A Mn dopant on a Ti site in antiferrodistortive strontium titanate (charge 0, spin 3/2, about C1 symmetry, nucleus: Mn with 6 O at 1.86 to 1.96 Å, part of the defect and with the most spin) was studied in r²SCAN on HSE06 geometries (remark: transition-metal guests' couplings missed their lab check; some of the distortion may be the host's own; its structure isn't quite that of the measured centre; the orbital term is left out, and may be large), where its isotropic ⁵⁵Mn hyperfine coupling a equals -109 MHz and its axial ⁵⁵Mn hyperfine coupling b (A∥ = a + 2b) equals 0.76 MHz.

Mn on Ga's site next to a vacancy of Ga in wurtzite GaN in P63mc (charge -3, spin 2, about Cs symmetry, nucleus: Mn with 4 N at 1.83 to 2.07 Å, part of the defect and with the most spin) was studied in DD-PBE0 on HSE06 geometries (remark: transition-metal guests' couplings missed their lab check; may be spin-contaminated; the orbital term is left out, and may be large), where its isotropic ⁵⁵Mn hyperfine coupling a equals -99.3 MHz and its axial ⁵⁵Mn hyperfine coupling b (A∥ = a + 2b) equals -20.1 MHz.

Mn on Hf's site in HfSiO4 in I41/amd (charge +1, spin 2, about Cs symmetry, nucleus: Mn with 6 O at 1.89 to 2.10 Å, part of the defect and with the most spin) was studied in PBEsol on HSE06 geometries (remark: transition-metal guests' couplings missed their lab check; the ground state is unsure; the orbital term is left out, and may be large), where its isotropic ⁵⁵Mn hyperfine coupling a equals -98.3 MHz and its axial ⁵⁵Mn hyperfine coupling b (A∥ = a + 2b) equals 4.68 MHz.

Within DFT-HSE06, Mn on Al's site in wurtzite AlN in P63mc (charge -1, spin 5/2, about C3v symmetry, nucleus: Mn with 4 N at 2.06 to 2.08 Å, part of the defect and with the most spin) (remark: transition-metal guests' couplings missed their lab check; the orbital term is left out, and may be large) is found to have an isotropic ⁵⁵Mn hyperfine coupling a of -107 MHz and an axial ⁵⁵Mn hyperfine coupling b (A∥ = a + 2b) of 0.13 MHz.